Calculated properties

3C-CSi, aluminum atom occupying a carbon lattice site
functional: r²SCAN with HSE06 band edges
remark: a charge may not be stable; this method missed its lab check
trap level Et − Ev (2+/1+): 1.02 eV
trap depth Ec − Et (2+/1+): 1.20 eV

alpha-quartz SiO2 [P3221], interstitial Ag, net spin 0 μB at charge +1 and 1 μB at charge 0
functional: DD-r²SCAN
remark: one charge is never the lowest (negative U)
trap level Et − Ev (1+/0): 8.12 eV
trap depth Ec − Et (1+/0): 2.46 eV

interstitial vanadium inside the layer in free-standing monolayer 2H-WSe2
functional: r²SCAN+rVV10 with spin–orbit coupling
remark: the same atoms are lower as another defect; such values missed their lab check
trap level Et − Ev (1+/0): 0.65 eV
trap depth Ec − Et (1+/0): 0.77 eV
(+1/0) transition level referenced to vacuum: -4.44 eV
trap level Et − Ev (0/1-): 1.53 eV
trap depth Ec − Et (0/1-): -0.11 eV
(0/-1) transition level referenced to vacuum: -3.56 eV

3R-MoS₂, sodium interstitial
functional: DD-RSH-CAM + a hydrogenic model with r²SCAN's band mass
remark: a lower state may be missing; this method missed its lab check
trap level Et − Ev (1+/0): 1.31 eV
trap depth Ec − Et (1+/0): 0.08 eV

substitutional Ni on the Pt site in freestanding 1T-PtS₂ monolayer
functional: r²SCAN+rVV10
remark: such values missed their lab check
trap level Et − Ev (1+/0): -0.33 eV
trap depth Ec − Et (1+/0): 2.39 eV
(+1/0) transition level referenced to vacuum: -7.00 eV
trap level Et − Ev (0/1-): 1.77 eV
trap depth Ec − Et (0/1-): 0.30 eV
(0/-1) transition level referenced to vacuum: -4.91 eV

ZrO2 [P42/nmc], interstitial Co
functional: HSE06
remark: a lower state may be missing; less sure for a partly filled d or f shell; the host's gap may be too narrow; this method missed its lab check
trap level Et − Ev (6+/5+): 1.17 eV
trap depth Ec − Et (6+/5+): 4.57 eV
trap level Et − Ev (5+/3+): 1.73 eV
trap depth Ec − Et (5+/3+): 4.00 eV
trap level Et − Ev (3+/2+): 2.25 eV
trap depth Ec − Et (3+/2+): 3.49 eV

InAl7N8 [Cm], Gd on Al's site, an ordered alloy, on the 2a site with 4 N neighbours at a mean 1.91 Å
functional: r²SCAN with HSE06 band edges + a polaron self-interaction correction
remark: may be too deep; the host's gap may be too narrow; 4f levels left out
trap level Et − Ev (1+/0): 0.33 eV
trap depth Ec − Et (1+/0): 4.20 eV

Co adatom on free-standing monolayer 2H-MoSe₂
functional: HSE06
remark: the defect holds the carrier little better than the perfect sheet does; the carrier is lower when delocalised; such values missed their lab check
trap level Et − Ev (0/1-): 2.24 eV
trap depth Ec − Et (0/1-): -0.27 eV
(0/-1) transition level referenced to vacuum: -3.48 eV

beta-Si3N4 [P63/m], interstitial As
functional: r²SCAN with HSE06 band edges
remark: a lower state may be missing; the host's gap may be too narrow
trap level Et − Ev (1-/3-): 4.43 eV
trap depth Ec − Et (1-/3-): 1.34 eV

wurtzite AlN [P63mc], N on Al's site, net spin 1 μB at charge +3 and 0 μB at charge +2, in a metastable form at charge +2
functional: HISS
remark: this method missed its lab check
trap level Et − Ev (3+/2+): 1.07 eV
trap depth Ec − Et (3+/2+): 5.54 eV

Sb on S's site in free-standing monolayer 2H-WS2
functional: dielectric-dependent range-separated hybrid r²SCAN
remark: such values missed their lab check
trap level Et − Ev (1+/0): 0.22 eV
trap depth Ec − Et (1+/0): 2.71 eV
(+1/0) transition level referenced to vacuum: -6.21 eV
trap level Et − Ev (0/1-): 1.22 eV
trap depth Ec − Et (0/1-): 1.71 eV
(0/-1) transition level referenced to vacuum: -5.21 eV

tetragonal HfO₄Si [I4₁/amd, no. 141], aluminum interstitial
functional: r²SCAN with HSE06 band edges
remark: a lower state may be missing; the guest may have taken a host atom's site; the carriers may be the host's own; a charge may not be stable; the host's gap may be too narrow; the carriers probably lie mostly on the host's atoms
trap level Et − Ev (1-/3-): 6.55 eV
trap depth Ec − Et (1-/3-): 0.69 eV

an adatom of O on free-standing monolayer ZrNCl (β)
functional: r²SCAN+rVV10
remark: one charge is never the lowest in HSE06 (negative U); such values missed their lab check
trap level Et − Ev (1-/2-): 2.32 eV
trap depth Ec − Et (1-/2-): -0.13 eV
(-1/-2) transition level referenced to vacuum: -4.62 eV

additional Al atom in phosphosilicate glass (PSG) containing one P atom for every eight Si atoms, mean over the most stable site of each cell
functional: PBEsol on r²SCAN geometries
remark: not checked against measurements; the glass is a bond-switching model; charge or spin leaves the guest in some cells
trap level Et − Ev (1+/0): 3.08 eV

wurtzite GaN [P63mc], Au on Ga's site, net spin 3 μB at charge +1 and 2 μB at charge 0
functional: DD-r²SCAN
trap level Et − Ev (1+/0): 1.08 eV
trap depth Ec − Et (1+/0): 2.61 eV

monoclinic Ga₂O₃, molybdenum atom occupying a gallium lattice site, charge-state-specific ground-state geometry
functional: r2SCAN
remark: its two charges lie on unlike sites or axes; not checked against measurements
trap level Et − Ev (3+/2+): 0.67 eV
rate of change with pressure of ET − EV for the (+3/+2) level: -20 meV/GPa
pressure coefficient of the energy separation from the (+3/+2) level up to the CBM: 65 meV/GPa